First-principles data

Task: estimate the HSE06 on r2SCAN geometries result for the recoil ejection of InF from the surface of initially bare amorphous InGaZnO$_4$ surface with O replaced by 2 F (0.9 per nm²) (kick along the outward normal to the group InF as a whole with ligands that it shared with its neighbours, which has 3 In-O and 1 F-Ga bonds to the surface and whose In lies 1.10 Å below the highest atom, 1.16 nm² cell at 0 K) (remark: not checked against measurements; a learned potential made the glass).
Answer: single-point removal energy of neutral InF with no geometry optimization 6.96 eV

Q: What does r2SCAN+rVV10 give for the etch step CH3F(g) → CH3 (on 1 Mo) + F (on 1 Mo) (CH3F breaking its C-F bond) on bare beta-Mo$_2$N(001) (periodic surface cell, 1.44 nm² in area) (remark: its electronic state is in doubt; r2SCAN+rVV10's magnetism here may be an artefact; the surface is metastable, as it has a lower form)?
A: The r(F-C) at the TS, bond broken is 1.85 angstrom and the ω$_{imag}$ at the TS, lower bound on its absolute value is 650 cm⁻¹.

Task: estimate the RPBE on r2SCAN+rVV10 geometries result for one Re atom on free-standing monolayer 1H-WSe2 with two neighbouring empty Se columns (remark: the same calculation in r2SCAN+rVV10 missed its lab check; at its deepest site the atom has taken the place of one W, which it pushed off).
Answer: binding strength at the deepest site, measured from the isolated atom (positive if bound) 4.74 eV and energy of the lowest-energy site referenced to the adatom on the pristine sheet -4.67 eV

Task: estimate the RPBE//rev-vdW-DF2 result for loss of one H atom from adsorbed CH$_3$CHO to the surface, forming CH$_3$CO* and H*, on Al-terminated NiAl(100).
Answer: transition-state energy relative to the adsorbed reactant 0.56 eV and apparent activation energy relative to the gas-phase reactant -1.08 eV

Task: estimate the PBEsol result for the band of the torsion of OH bonded to Si (mixed with the Si-O stretch of OH bonded to Hf and Si; one mode per cell) at the reacting site after the step O-Hf(OMe)3* → O-HfH(OMe)2* + H2C=O (earlier: Hf(OMe)4 monomer binds at O-H and loses OMe as MeOH) on (101)-oriented alpha-cristobalite SiO$_2$ with 4.9 Q3 Si-OH surface sites per nm² (computational cell 1.6 nm² in area) (remark: not checked against measurements; another conformer than in r2SCAN+rVV10; the product may have lower forms).
Answer: infrared band strength per cell for out-of-plane polarisation 1.7 km/mol

Q: What does r2SCAN on HSE06 geometries give for Sc on Ga's site next to interstitial N in wurtzite GaN (P63mc) (charge 0, spin 1/2, about C1 symmetry, nucleus: Sc with 5 N at 2.01 to 2.16 Å, part of the defect, 2.01 Å from the atom with the most spin) (remark: transition-metal guests' couplings missed their lab check)?
A: The scandium-45 isotropic hyperfine constant is -13.4 MHz and the axial anisotropic part b of the scandium-45 hyperfine tensor (A∥ = a + 2b) is 3.03 MHz.

Task: estimate the RPBE//rev-vdW-DF2 result for the reaction Si2Cl6* → 2 SiCl3* on Si-terminated tetragonal MoSi2(112) precovered with 3.0 (Cp) per nm² (1.65 nm² cell) (remark: the surface itself rearranges; the layer rearranges into a higher form than its reference, and a lower one may exist; the search may have missed a lower arrangement of the layer; DFT didn't follow the whole path; further bonds break past the saddle).
Answer: apparent activation energy relative to the gas-phase reactant 4.01 eV

Q: What does binary-encounter-Bethe (BEB) theory on G0W0 levels//ωB97X-D3(BJ) give for gaseous Mg(SiMe3)Cl (name: chloro(trimethylsilyl)magnesium) (remark: not checked against measurements)?
A: The electron ionization (EI) cross-section peak energy is 63 eV.